Computed values

HSE06 run on TiNi2Al5, (100) film, about 8 Å thick (on the ordered crystal's own axes), with Pt for the outermost Al finished: mean density of states in a window of roughly ±0.2 eV centred on E_F = 0.525 states/eV per atom